With r²SCAN+rVV10, we obtain for an O atom (bonded to Ru; one of 3 alike) of intact adsorbed RuO4 on SiO₂ (amorphous, dried, strained and exposed Si, free OH: 1.4/nm²) (adsorbate coverage of 0.69 per nm²) (remark: one small patch, and a learned potential made the glass; the surface is metastable, as it has a lower form) an O-Ru bond distance of 1.68 Å and a height above the topmost non-hydrogen atom of the adsorbate-free surface of 0.1 Å.
With r²SCAN+rVV10, we obtain for an O atom (in O3Ru; bonded to Ru, and to 2 Al and Ru of the surface) of reacted RuO4 (split into O2Ru (on Al and Ru) and 2 × O (on Al and Ru)) on bare RuAl(110) (coverage 1.00 per nm²) (remark: other products may be lower) an O-Ru bond distance of 2.28 Å, a shortest O(adsorbate)–Al(surface) bond length of 1.85 Å, a longest adsorbate–surface O–Al bond of 1.86 Å, a distance from adsorbate O to the bonded surface Ru atom of 2.27 Å and a height above the topmost non-hydrogen atom of the adsorbate-free surface of 1.2 Å.
Calculations on an O atom (in O2Ru; bonded to Ru, and to Ru of the surface) of reacted RuO4 (split into O2Ru (on Ru) and 2 × O (on Ru)) on bare Ru(0001) surface (adsorbate coverage of 0.99 per nm²) with r²SCAN+rVV10 (remark: other products may be lower) yield an O-Ru bond distance of 1.80 Å, a distance from adsorbate O to the bonded surface Ru atom of 2.00 Å and a height above the topmost non-hydrogen atom of the adsorbate-free surface of 2.0 Å.
Calculations on an O atom (in O3Ru; bonded to Ru; one of 2 alike) of reacted RuO4 (split into O3Ru (on Ge and Si) and O (on Si)) on H/Si₀.₅Ge₀.₅(100)-(2×1) with two H per dimer, one on each atom (adsorbate coverage of 0.82 per nm²) with r²SCAN+rVV10 (remark: one random arrangement of the alloy; other products may be lower) yield an O-Ru bond distance of 1.68 Å and a height above the topmost non-hydrogen atom of the adsorbate-free surface of 0.5 Å.
Calculations on an O atom (in O4Ru; bonded to Ru, and to Si and Ti of the surface; one of 4 alike) of reacted RuO4 (split into O3Ru (on Si and Ti) and O (on Si and Ti)) on bare C54-TiSi2(001) (coverage 0.64 per nm²) with r²SCAN+rVV10 (remark: the thin slab distorts; the surface is metastable, as it has a lower form; other products may be lower) yield an O-Ru bond distance of 2.01 Å, a distance from adsorbate O to the bonded surface Si atom of 1.69 Å, a distance from adsorbate O to the bonded surface Ti atom of 2.07 Å and a height above the topmost non-hydrogen atom of the adsorbate-free surface of 1.2 Å.
Calculations on an O atom (bonded to Ru; one of 2 alike) of intact adsorbed RuO4 on Cl-terminated Si(100)-(2×1) (one Cl per dimer atom) (adsorbate coverage of 0.85 per nm²) with r²SCAN+rVV10 (remark: at best metastable, as a reacted form is lower; a bond of the surface opens) yield an O-Ru bond distance of 1.67 Å and a height above the topmost non-hydrogen atom of the adsorbate-free surface of 2.4 Å.
With r²SCAN+rVV10, we obtain for an O atom (in O2Ru; bonded to Ru, and to 3 Mo of the surface; one of 2 alike) of reacted RuO4 (split into ORu (on Mo) and 3 × O (on Mo)) on bare Mo(110) (coverage 0.89 per nm²) (remark: other products may be lower) an O-Ru bond distance of 2.14 Å, a shortest O(adsorbate)–Mo(surface) bond length of 2.06 Å, a longest adsorbate–surface O–Mo bond of 2.18 Å and a height above the topmost non-hydrogen atom of the adsorbate-free surface of 1.4 Å.
Calculations on an O atom (in O3Ru; bonded to Ru) of the adsorbed product of the step RuO4 → RuO3* + O* on bare Cu(111) (coverage 1.14 per nm²) with r²SCAN+rVV10 (remark: the product may have lower forms) yield an O-Ru bond distance of 1.66 Å and a height above the topmost non-hydrogen atom of the adsorbate-free surface of 3.4 Å.